Task: estimate the DFT-r2SCAN result for an O atom (neighbours Ga at 1.81 Å (which has 4 O), Ga at 1.83 Å (4 O), In at 2.18 Å (6 O)) in InGaZnO4 (amorphous, low density, 5.53 g/cm³) (defect-free, quenched sample 5) (remark: not checked against measurements; a learned potential made the glass).
Answer: initial-state O 1s binding-energy shift (relative to its element's mean in the defect-free film) -0.31 eV